DFT results

Task: estimate the DFT (r2SCAN) result for Y₂AgTl (Fm3̄m, no. 225).
Answer: enthalpy of formation -0.43 eV per atom

Q: What does DFT (r2SCAN) give for Ti₆C₂O (P4₂/mnm, no. 136)?
A: The enthalpy of formation is -1.18 eV per atom.

Q: What does r²SCAN+rVV10 give for Sm2Au2Hg (P4/mbm)?
A: The enthalpy of formation is -0.82 eV per atom.

Task: estimate the DFT (r2SCAN) result for ZnTi₄N₃ (P6₃/mmc, no. 194).
Answer: enthalpy of formation -1.55 eV per atom

Q: What does DFT (r2SCAN) give for Ti₂WO₆ (P4₂/mnm, no. 136)?
A: The enthalpy of formation is -2.86 eV per atom.

Q: What does DFT (r2SCAN) give for Sc₂₆HfN₂₇ (Fm3̄m, no. 225) (no spin)?
A: The enthalpy of formation is -2.19 eV per atom.

Task: estimate the r²SCAN+U result for Pb2ZrTiO6 (P4mm).
Answer: enthalpy of formation -2.67 eV per atom

Q: What does r²SCAN+rVV10 give for Al7Si16AsO48 (P1)?
A: The enthalpy of formation is -2.85 eV per atom.